{"compound": "monoclinic Fe6Ge5", "space_group": "No. 12", "method": "DFT-r2SCAN", "vib. free energy (50 K) [meV per atom]": 33, "vib. free energy (100 K) [meV per atom]": 31, "vib. free energy (200 K) [meV per atom]": 14, "vib. free energy (298 K) [meV per atom]": -13, "vib. free energy (600 K) [meV per atom]": -140, "vib. free energy (1000 K) [meV per atom]": -366}
{"compound": "hexagonal Zr9Mo4O3", "space_group": "No. 194", "method": "DFT-r2SCAN", "vib. free energy (50 K) [meV per atom]": 39, "vib. free energy (100 K) [meV per atom]": 37, "vib. free energy (200 K) [meV per atom]": 22, "vib. free energy (298 K) [meV per atom]": -2, "vib. free energy (600 K) [meV per atom]": -119, "vib. free energy (1000 K) [meV per atom]": -332}
{"compound": "hexagonal Cu6WSiS8", "space_group": "No. 186", "method": "DFT-r2SCAN", "vib. free energy (50 K) [meV per atom]": 41, "vib. free energy (100 K) [meV per atom]": 38, "vib. free energy (200 K) [meV per atom]": 22, "vib. free energy (298 K) [meV per atom]": -3, "vib. free energy (600 K) [meV per atom]": -122, "vib. free energy (1000 K) [meV per atom]": -338}
{"compound": "MnSn(PO4)2", "space_group": "P21/m", "method": "r2SCAN+U", "vib. free energy (50 K) [meV per atom]": 90, "vib. free energy (100 K) [meV per atom]": 88, "vib. free energy (200 K) [meV per atom]": 81, "vib. free energy (298 K) [meV per atom]": 67, "vib. free energy (600 K) [meV per atom]": -7, "vib. free energy (1000 K) [meV per atom]": -157}
{"compound": "orthorhombic BaSrMgBi2", "space_group": "No. 36", "method": "r2SCAN+rVV10", "vib. free energy (50 K) [meV per atom]": 17, "vib. free energy (100 K) [meV per atom]": 9, "vib. free energy (200 K) [meV per atom]": -22, "vib. free energy (298 K) [meV per atom]": -65, "vib. free energy (600 K) [meV per atom]": -240, "vib. free energy (1000 K) [meV per atom]": -533}
{"compound": "monoclinic SrCuInSe3", "space_group": "No. 11", "method": "r2SCAN+rVV10", "vib. free energy (50 K) [meV per atom]": 22, "vib. free energy (100 K) [meV per atom]": 16, "vib. free energy (200 K) [meV per atom]": -8, "vib. free energy (298 K) [meV per atom]": -45, "vib. free energy (600 K) [meV per atom]": -201, "vib. free energy (1000 K) [meV per atom]": -468}
{"compound": "tetragonal BaGe2P2", "space_group": "No. 105", "method": "DFT-r2SCAN", "vib. free energy (50 K) [meV per atom]": 34, "vib. free energy (100 K) [meV per atom]": 30, "vib. free energy (200 K) [meV per atom]": 11, "vib. free energy (298 K) [meV per atom]": -18, "vib. free energy (600 K) [meV per atom]": -151, "vib. free energy (1000 K) [meV per atom]": -385}
{"compound": "trigonal Cu3P2S8", "space_group": "No. 164", "method": "r2SCAN+rVV10", "vib. free energy (50 K) [meV per atom]": 44, "vib. free energy (100 K) [meV per atom]": 41, "vib. free energy (200 K) [meV per atom]": 24, "vib. free energy (298 K) [meV per atom]": -2, "vib. free energy (600 K) [meV per atom]": -121, "vib. free energy (1000 K) [meV per atom]": -337}
{"compound": "monoclinic Cs6InAs3", "space_group": "No. 11", "method": "r2SCAN+rVV10", "vib. free energy (50 K) [meV per atom]": 11, "vib. free energy (100 K) [meV per atom]": 0.0, "vib. free energy (200 K) [meV per atom]": -38, "vib. free energy (298 K) [meV per atom]": -88, "vib. free energy (600 K) [meV per atom]": -286, "vib. free energy (1000 K) [meV per atom]": -610}
{"compound": "monoclinic C4H4BrN2NaO3", "space_group": "No. 15", "method": "r2SCAN+rVV10", "vib. free energy (50 K) [meV per atom]": 170, "vib. free energy (100 K) [meV per atom]": 168, "vib. free energy (200 K) [meV per atom]": 159, "vib. free energy (298 K) [meV per atom]": 146, "vib. free energy (600 K) [meV per atom]": 83, "vib. free energy (1000 K) [meV per atom]": -42}
{"compound": "rhombohedral PtTe", "space_group": "No. 166", "method": "r2SCAN+rVV10", "vib. free energy (50 K) [meV per atom]": 22, "vib. free energy (100 K) [meV per atom]": 16, "vib. free energy (200 K) [meV per atom]": -10, "vib. free energy (298 K) [meV per atom]": -47, "vib. free energy (600 K) [meV per atom]": -205, "vib. free energy (1000 K) [meV per atom]": -474}
{"compound": "wurtzite BeTe", "method": "DFT-r2SCAN", "vib. free energy (50 K) [meV per atom]": 51, "vib. free energy (100 K) [meV per atom]": 48, "vib. free energy (200 K) [meV per atom]": 34, "vib. free energy (298 K) [meV per atom]": 11, "vib. free energy (600 K) [meV per atom]": -98, "vib. free energy (1000 K) [meV per atom]": -300}
{"compound": "Rb2PaF7", "space_group": "C2/c", "method": "DFT-r2SCAN", "vib. free energy (50 K) [meV per atom]": 39, "vib. free energy (100 K) [meV per atom]": 35, "vib. free energy (200 K) [meV per atom]": 17, "vib. free energy (298 K) [meV per atom]": -11, "vib. free energy (600 K) [meV per atom]": -137, "vib. free energy (1000 K) [meV per atom]": -364}
{"compound": "tetragonal Cu7Ag", "space_group": "No. 123", "method": "DFT-r2SCAN", "vib. free energy (50 K) [meV per atom]": 29, "vib. free energy (100 K) [meV per atom]": 26, "vib. free energy (200 K) [meV per atom]": 7, "vib. free energy (298 K) [meV per atom]": -24, "vib. free energy (600 K) [meV per atom]": -159, "vib. free energy (1000 K) [meV per atom]": -398}
{"compound": "SrAl2Se2S2", "space_group": "Cccm", "method": "r2SCAN+rVV10", "vib. free energy (50 K) [meV per atom]": 40, "vib. free energy (100 K) [meV per atom]": 37, "vib. free energy (200 K) [meV per atom]": 20, "vib. free energy (298 K) [meV per atom]": -7, "vib. free energy (600 K) [meV per atom]": -130, "vib. free energy (1000 K) [meV per atom]": -352}
{"compound": "monoclinic SrGe2O5", "space_group": "No. 15", "method": "DFT-r2SCAN", "vib. free energy (50 K) [meV per atom]": 72, "vib. free energy (100 K) [meV per atom]": 70, "vib. free energy (200 K) [meV per atom]": 62, "vib. free energy (298 K) [meV per atom]": 47, "vib. free energy (600 K) [meV per atom]": -35, "vib. free energy (1000 K) [meV per atom]": -199}
{"compound": "trigonal SrCa2Se3", "space_group": "No. 164", "method": "r2SCAN+rVV10", "vib. free energy (50 K) [meV per atom]": 26, "vib. free energy (100 K) [meV per atom]": 22, "vib. free energy (200 K) [meV per atom]": 1, "vib. free energy (298 K) [meV per atom]": -32, "vib. free energy (600 K) [meV per atom]": -175, "vib. free energy (1000 K) [meV per atom]": -424}
{"compound": "rhombohedral MgPt3(SO4)6", "space_group": "No. 146", "method": "DFT-r2SCAN", "vib. free energy (50 K) [meV per atom]": 94, "vib. free energy (100 K) [meV per atom]": 93, "vib. free energy (200 K) [meV per atom]": 84, "vib. free energy (298 K) [meV per atom]": 70, "vib. free energy (600 K) [meV per atom]": -6, "vib. free energy (1000 K) [meV per atom]": -156}
{"compound": "ZB InAs", "method": "r2SCAN+rVV10", "vib. free energy (50 K) [meV per atom]": 26, "vib. free energy (100 K) [meV per atom]": 21, "vib. free energy (200 K) [meV per atom]": -3, "vib. free energy (298 K) [meV per atom]": -38, "vib. free energy (600 K) [meV per atom]": -187, "vib. free energy (1000 K) [meV per atom]": -445}
{"compound": "Ba(O2)2", "space_group": "P21/c", "method": "DFT-r2SCAN", "vib. free energy (50 K) [meV per atom]": 53, "vib. free energy (100 K) [meV per atom]": 49, "vib. free energy (200 K) [meV per atom]": 30, "vib. free energy (298 K) [meV per atom]": 1, "vib. free energy (600 K) [meV per atom]": -125, "vib. free energy (1000 K) [meV per atom]": -348}
{"compound": "tetragonal Nb4N3", "method": "DFT-r2SCAN", "vib. free energy (50 K) [meV per atom]": 60, "vib. free energy (100 K) [meV per atom]": 59, "vib. free energy (200 K) [meV per atom]": 48, "vib. free energy (298 K) [meV per atom]": 30, "vib. free energy (600 K) [meV per atom]": -64, "vib. free energy (1000 K) [meV per atom]": -244}
{"compound": "monoclinic BaBiBO4", "space_group": "No. 11", "method": "DFT-r2SCAN", "vib. free energy (50 K) [meV per atom]": 73, "vib. free energy (100 K) [meV per atom]": 70, "vib. free energy (200 K) [meV per atom]": 58, "vib. free energy (298 K) [meV per atom]": 38, "vib. free energy (600 K) [meV per atom]": -55, "vib. free energy (1000 K) [meV per atom]": -233}
{"compound": "orthorhombic Zn3Sn2O7", "space_group": "No. 36", "method": "DFT-r2SCAN", "vib. free energy (50 K) [meV per atom]": 63, "vib. free energy (100 K) [meV per atom]": 61, "vib. free energy (200 K) [meV per atom]": 52, "vib. free energy (298 K) [meV per atom]": 34, "vib. free energy (600 K) [meV per atom]": -56, "vib. free energy (1000 K) [meV per atom]": -231}
{"compound": "hexagonal Ba5Ru2O9Br2", "space_group": "No. 194", "method": "DFT-r2SCAN", "vib. free energy (50 K) [meV per atom]": 46, "vib. free energy (100 K) [meV per atom]": 43, "vib. free energy (200 K) [meV per atom]": 25, "vib. free energy (298 K) [meV per atom]": -1, "vib. free energy (600 K) [meV per atom]": -122, "vib. free energy (1000 K) [meV per atom]": -340}
{"compound": "PuNi3-type YNi3", "method": "DFT-r2SCAN", "vib. free energy (50 K) [meV per atom]": 32, "vib. free energy (100 K) [meV per atom]": 29, "vib. free energy (200 K) [meV per atom]": 12, "vib. free energy (298 K) [meV per atom]": -16, "vib. free energy (600 K) [meV per atom]": -145, "vib. free energy (1000 K) [meV per atom]": -375}
{"compound": "monoclinic NiMnFeS3", "space_group": "No. 11", "method": "r2SCAN+rVV10", "vib. free energy (50 K) [meV per atom]": 39, "vib. free energy (100 K) [meV per atom]": 36, "vib. free energy (200 K) [meV per atom]": 21, "vib. free energy (298 K) [meV per atom]": -5, "vib. free energy (600 K) [meV per atom]": -124, "vib. free energy (1000 K) [meV per atom]": -341}
{"compound": "monoclinic Cr(BF4)2", "space_group": "No. 15", "method": "r2SCAN+U", "vib. free energy (50 K) [meV per atom]": 83, "vib. free energy (100 K) [meV per atom]": 80, "vib. free energy (200 K) [meV per atom]": 69, "vib. free energy (298 K) [meV per atom]": 51, "vib. free energy (600 K) [meV per atom]": -36, "vib. free energy (1000 K) [meV per atom]": -205}
{"compound": "PtCrSbO6", "space_group": "P42nm", "method": "r2SCAN+U", "vib. free energy (50 K) [meV per atom]": 78, "vib. free energy (100 K) [meV per atom]": 77, "vib. free energy (200 K) [meV per atom]": 71, "vib. free energy (298 K) [meV per atom]": 58, "vib. free energy (600 K) [meV per atom]": -16, "vib. free energy (1000 K) [meV per atom]": -167}
{"compound": "monoclinic AgCuIn2Te2Se2", "space_group": "No. 5", "method": "r2SCAN+rVV10", "vib. free energy (50 K) [meV per atom]": 20, "vib. free energy (100 K) [meV per atom]": 13, "vib. free energy (200 K) [meV per atom]": -15, "vib. free energy (298 K) [meV per atom]": -55, "vib. free energy (600 K) [meV per atom]": -222, "vib. free energy (1000 K) [meV per atom]": -503}
{"compound": "C26H20CoN10S2", "space_group": "C2/m", "method": "r2SCAN+rVV10", "vib. free energy (50 K) [meV per atom]": 199, "vib. free energy (100 K) [meV per atom]": 198, "vib. free energy (200 K) [meV per atom]": 192, "vib. free energy (298 K) [meV per atom]": 183, "vib. free energy (600 K) [meV per atom]": 136, "vib. free energy (1000 K) [meV per atom]": 35}
{"compound": "hexagonal CePtIn", "space_group": "No. 189", "method": "DFT-r2SCAN", "vib. free energy (50 K) [meV per atom]": 17, "vib. free energy (100 K) [meV per atom]": 10, "vib. free energy (200 K) [meV per atom]": -20, "vib. free energy (298 K) [meV per atom]": -62, "vib. free energy (600 K) [meV per atom]": -234, "vib. free energy (1000 K) [meV per atom]": -523}
{"compound": "monoclinic Co2P2O7", "space_group": "No. 14", "method": "r2SCAN+U", "vib. free energy (50 K) [meV per atom]": 90, "vib. free energy (100 K) [meV per atom]": 89, "vib. free energy (200 K) [meV per atom]": 81, "vib. free energy (298 K) [meV per atom]": 67, "vib. free energy (600 K) [meV per atom]": -8, "vib. free energy (1000 K) [meV per atom]": -159}